{"formula": "lead copper bromide (Pb2Cu2Br7)", "sg": "#12", "xc": "DFT-HSE06", "calculated direct band gap [eV]": 1.25, "calculated E_g (with SOC) [eV]": 1.17}